DFT results

Sr2Pt3O8 [R-3m], (0001) surface, ending in Sr over 3 O, from the bulk band edges by hybrid DFT (HSE06) => electron affinity 0.55 eV
(01-12)-oriented Cr2S3O12 surface [R-3], O termination above O and O, from the bulk band edges by hybrid DFT (HSE06) => electron affinity 4.97 eV
Nb-Ru-Pt-Sn compound Nb2RuPtSn2 [I-42d], (101) slab, a half layer of Pt termination above NbSn and Ru, from the bulk band edges by hybrid DFT (HSE06) => electron affinity 3.71 eV
(010)-oriented TcSbO2F8 surface [P2_1/c], O (out of SbOF2) termination above F, Tc, a half layer of O2F2, 2 F, 2 F, SbF2 (out of SbOF2) and SbOF2, from the bulk band edges by r2SCAN+rVV10 => electron affinity 5.44 eV